DFT results

When NaFeSe₂ [I4̄m2, No. 119] is calculated with PBEsol (remark: not the ground state), the bulk modulus B0 is 32 GPa.

We ran rVV10 on In₂SSe₂ [R3̄m, No. 166] and found that its bulk modulus B0 is 39 GPa.

We ran PET-OMAD-S (machine-learned potential) on Ag₃VTe₄ [P4̄3m, No. 215] and found that its bulk modulus B0 is 14 GPa.

When Y₂AuZn [Pm, No. 6] is calculated with PBEsol, the bulk modulus B0 is 74 GPa.

We ran PET-OMat-S (machine-learned potential) on CeZn₂GaAl [Imm2, No. 44] and found that its bulk modulus B0 is 71 GPa.

When Cs₂K₂OAt₂ [I4/mmm, No. 139] is calculated with PBE0, the bulk modulus B0 is 10 GPa.

We ran PET-OMat-S (machine-learned potential) on La₂PdCu₃ [Pmm2, No. 25] and found that its bulk modulus B0 is 71 GPa.

We ran PBEsol on Na₂LiSb [F4̄3m, No. 216] and found that its bulk modulus B0 is 26 GPa.

We ran r²SCAN on Cs₃GaF₆ [P1̄, No. 2] and found that its bulk modulus B0 is 35 GPa.

When NiGeN₂ [P6₃/mmc, No. 194] is calculated with PBEsol, the bulk modulus B0 is 194 GPa.

When ScInO3 [R-3] is calculated with PBEsol, the bulk modulus B0 is 177 GPa.

We ran PET-MAD-S 1.6 (machine-learned potential) on Mg₃CuZn₂ [P4/mmm, No. 123] (remark: doubtful: it relaxed to a cell whose proportions differ from the given one's by over 8%) and found that its bulk modulus B0 is 62 GPa.